Calculated properties

compound; case; method; remark; ΔEf at -2% biaxial strain in the (001) plane, lowest-energy defect orientation, q = 0 [meV]; ΔEf at +2% biaxial strain in the (001) plane, lowest-energy defect orientation, q = 0 [meV]; ΔE_form (+1% strain, uniaxial stress ∥ [110], q = 0, most stable orientation) [meV]
silicon; N_{i}-S_{Si} pair, most favourable atomic arrangement for each defect charge; HSE06; a charge isn't stable at this strain; -91; -332; -116